DFT results

Task: estimate the r²SCAN+D4 result for ScAl7C32N16H32Br24 in No. 5.
Answer: average volume per atom 16 Å³ per atom

Task: estimate the r²SCAN+rVV10 result for MgSb2Se4 in C2/m.
Answer: ΔE_f -0.6 eV/atom